Computed values

r2SCAN meta-GGA predicts that ordered AgIn0.5Ga1.5 (space group R-3m) has a nearest-neighbour Ag–Ga distance of 2.78 Å and a nearest-neighbour In–Ga distance of 2.88 Å.

HSE06 hybrid DFT predicts that RbTb2CuS4 (space group Cmcm) (remark: 4f levels left out) has a computed energy band gap of 1.92 eV.

r2SCAN+rVV10 shifted to the HSE06 gap predicts that C15H16BrNO5 (space group P-1) has a photon energy hν at the 1 per micron onset of direct absorption of 3.83 eV, a computed absorption onset energy minus bandgap of 0.30 eV, a photon energy hν at the 10 per micron onset of direct absorption of 4.94 eV, a linear absorption coefficient (direct transitions, 589 nm) of 0.00 per μm and a photovoltaic efficiency limit of a 0.5 μm film from direct optical transitions of 0.3 %.

r2SCAN meta-GGA predicts that ZrMoZn (space group R-3m) has a DOS at the Fermi level of 0.68 per eV per atom.

r2SCAN+U gives CuFe2O4 (space group P4122) an average Bader charge of Cu of 1.23 e, an average Bader charge of Fe of 1.87 e and an average Bader charge of O of -1.24 e.

r2SCAN meta-GGA predicts that BaIn8 (space group I4/mmm) has an average Bader charge of Ba of 1.15 e and an average Bader charge of In of -0.14 e.

r2SCAN meta-GGA gives CaZrFe2Si2C (space group Cm) a number of electrons in occupied 4d states per Zr atom of 3.0, an occupied Zr 4d band center relative to the Fermi level of -2.65 eV, a number of electrons in occupied 3d states per Fe atom of 6.9, an occupied Fe 3d band center relative to the Fermi level of -2.40 eV, a number of electrons in occupied 3p states per Si atom of 3.2 and an occupied Si 3p band center relative to the Fermi level of -3.28 eV.

r2SCAN+U+rVV10 gives Cs3Cr2I9 (space group P63/mmc) an elastic modulus c11 of 27.2 GPa, an elastic modulus c12 of 9.5 GPa, an elastic modulus c13 of 5.8 GPa, an elastic modulus c33 of 26.5 GPa and an elastic modulus c44 of 4.5 GPa.

r2SCAN meta-GGA gives NbRh2Zn (space group Pmmn) a mass per unit volume of 10.4 g/cm³.

r2SCAN meta-GGA gives G-phase Zr6Ni16Si7 a bulk elastic modulus of 205 GPa.

r2SCAN+rVV10 shifted to the HSE06 gap predicts that Na3La2NpTe6 (space group C2/m) has a refractive index at 589 nm nearly normal to the ab plane of 2.77, a n (λ = 589 nm, E at 5° to a) of 3.08 and a refractive index along the b axis at 589 nm of 3.26.

r2SCAN meta-GGA predicts that BaLaB12 (space group Fm-3m) has a CIELAB lightness of 58, an a* of -7, a b* value of -4 and a chroma in the CIE L*a*b* colour space of 8.